DFT results

- bare Si(100)-p(2×2) surface with asymmetric dimers, one impact of a neutral 75 eV Ar atom, incident perpendicular to a 0 K slab, targeted 0.1 Å from the uppermost Si atom, undeflected path passing 0.10 Å from a top Si atom and 1.82 Å from one 1.4 Å below the top, at the instant of peak force on the projectile: r2SCAN+rVV10 on r2SCAN geometries (remark: not checked against measurements; one trajectory, not a mean) potential energy relative to the slab at rest and the projectile at infinity 29.57 eV
- LaAlO3 with the perovskite structure, (111)-oriented film under -2% biaxial strain, space group C2/m: r2SCAN+rVV10 (remark: not checked against measurements; its symmetry isn't settled) total-energy difference (strained minus stress-free cell) 66.1 meV per formula unit, in-plane stress (σxx + σyy)/2 (tensile positive) -10.4 GPa
- wurtzite GaN with 25% Sr and 25% Ge on the cation sublattice, 0 GPa, Ga24Sr12Ge12N48 quasirandom supercell, single configuration: DFT-r2SCAN (remark: the same calculation in r2SCAN+rVV10 missed its lab check; the gap is narrow, which makes responses unsure) ε∞ perpendicular to c 5.98, ε∞ (E ∥ c) 6.00
- IrCp(CO)2 adsorbed on Al/Ir-terminated IrAl(110): detailed balance with unit sticking on optB88-vdW//rev-vdW-DF2 (remark: the same calculation in rev-vdW-DF2 missed its lab check on binding energies) log10 of the thermal desorption rate constant k_des in s⁻¹ at 200 °C -10.0, log10 of the thermal desorption rate constant k_des in s⁻¹ at 300 °C -5.0, log10 of the thermal desorption rate constant k_des in s⁻¹ at 400 °C -1.6
- gas-phase reaction WOF4(OH2) → WOF4 + H2O: CCSD(T)//PBE0-D3(BJ) bond dissociation enthalpy (BDE) at 298 K 73.3 kJ/mol
- the reaction cyclo[C(CH2CH3)(O)CHCHCHCH]* → CH3CH2C(O)CHCHCHCH* on Ru(0001): harmonic transition-state theory on RPBE//rev-vdW-DF2 log10(k1/s⁻¹), forward step, T = 200 °C 5.8, log10(k1/s⁻¹), forward step, T = 300 °C 7.1, log10(k1/s⁻¹), forward step, T = 400 °C 8.0, lg(k_rev/s⁻¹) at 300 °C 1.9
- C5H4Me adsorbate layer on the (211) facet of Rh, 1.07 nm² surface supercell: rev-vdW-DF2 (remark: a forced packing, past saturation) work function at a coverage of 3.7 per nm² 3.41 eV, average Bader charge per adsorbate at a coverage of 3.7 nm⁻² -0.31 e, work function at a coverage of 4.7 per nm² 3.71 eV, average Bader charge per adsorbate at a coverage of 4.7 nm⁻² -0.22 e, work function at a coverage of 5.6 per nm² 3.70 eV, average Bader charge per adsorbate at a coverage of 5.6 nm⁻² -0.20 e
- monoclinic MoP4 (space group C2/c, monoclinic), structure optimized with r2SCAN, axes chosen so that b > c > a: DFT-r2SCAN (remark: its Fermi surface is small, so slight doping could change this greatly) vF (Fermi-surface average) 3.37 ×10⁵ m/s
- gas-phase reaction Sc(tBu)3 → ScH(tBu)2 + Me2C=CH2: ωB97M-V//PBE0-D3(BJ) (remark: not checked against measurements; the saddle lies below the separated products) Δ‡H at 298 K (one step) 69.4 kJ/mol, ΔG^‡ for one step at 298 K, 1 bar 70 kJ/mol, ΔG^‡ for one step at 500 K, 1 bar 70 kJ/mol, ΔG^‡ for one step at 700 K, 1 bar 70 kJ/mol
- bare Cu(111), reaction Ru(EtCp)2 → C14H17Ru* + H* (by C-H scission; Ru(EtCp)2 = bis(ethylcyclopentadienyl)ruthenium) at a full inhibitor layer of diethyl sulfide (bound by Et2S → C4H9S* + ½ H2; 2.7 per nm²), less one molecule per cell,, 1.48 nm² cell: r2SCAN+rVV10 (remark: the inhibitors move aside, over an unknown barrier) Bader charge of the reacting Cu atom at the transition state 0.17 e, Bader charge of the reacting C atom at the transition state -0.29 e, Bader charge of the reacting H atom at the transition state -0.06 e
- zinc-blende GaAs (space group F-43m), vacancy of Ga, net spin 2 μB at charge -1 and 1 μB at charge -2: DFT-r2SCAN (remark: such values missed their lab check) emission FWHM at 0 K for hole capture in charge state -2 0.08 eV
- a 3-layer stack of BN in Ab Bc Cb stacking, sites lettered from the bottom, anions in capitals: r2SCAN+rVV10 (remark: not checked against measurements) binding energy per interface between layers 20.64 meV/Å², electrostatic potential of the top vacuum region relative to the bottom one 119.3 mV, out-of-plane 2D polarization (positive upward) 1.056 pC/m
- clean (100) surface of TiN, inhibitor layer of 1,2-ethanedithiol (bound by ethanedithiol → C2H5S2* + ½ H2), 1.78 nm² surface unit cell: r2SCAN+rVV10 (remark: this method missed its lab check on layers' densities and losses) maximum coverage before sites run out or added molecules gain over 0.9 eV less than the first 3.4 molecules per nm²
- MFM capacitor at 0 V (ferroelectric: tetragonal P4mm PbTiO3 (001), both electrodes: Pt (001)), 17 cation planes thick, ending in PbO, fcc Pt strained to fit the film, abrupt single-domain model, with Ca in place of all the outermost cations at its top interface: RPBE on r2SCAN+rVV10 geometries (remark: not checked against measurements; carriers spilled into the film in r2SCAN+rVV10, so barriers and fields reflect a pinned band edge, not the interface; such voltages were far off in lab checks, mostly with the wrong sign) Vbi at D = 0 (top electron barrier minus bottom) -0.56 V
- the reaction Al(CH3)* + H* → Al* + CH4* on Al/Co-terminated CoAl(110): rev-vdW-DF2 (remark: this method missed its lab check; a lower path, on which other bonds change too, may exist) ETS − EIS, with the reactants adsorbed separately as the initial state 2.06 eV
- decomposition CH2CCHC(CH2)O* → CH2CCHCCH2* + O* over Si-terminated PtSi(011), indexed with b < a < c: harmonic transition-state theory on RPBE//rev-vdW-DF2 log10(k1/s⁻¹), forward step, T = 200 °C -4.0, log10(k1/s⁻¹), forward step, T = 300 °C -0.9, log10(k1/s⁻¹), forward step, T = 400 °C 1.3